| compound | space group | case | method | remark | result |
|---|---|---|---|---|---|
| ordered Mg₀.₂Zn₀.₈Se | P3m1 | - | r2SCAN | signs depend on the cell's orientation | Pockels coefficient r33 1.91 pm/V; Pockels coefficient r13 -1.05 pm/V; Pockels coefficient r51 -0.91 pm/V; Pockels coefficient r22 0.46 pm/V |
| Sr3In(BO3)3 | R-3 | electrons | HSE06 + spin-orbit coupling | - | Seebeck coefficient S at T = 300 K and doping concentration 1e+18 cm⁻³ -423 μV K⁻¹; Seebeck coefficient S at T = 300 K and doping concentration 1e+19 cm⁻³ -231 μV K⁻¹; Seebeck coefficient S at T = 300 K and doping concentration 1e+20 cm⁻³ -79 μV K⁻¹ |